With GFN1-xTB (tight binding), we obtain for a sheet of ZrSSe (+0.5% biaxial strain in its plane) an electron effective mass of 1.12 m_0.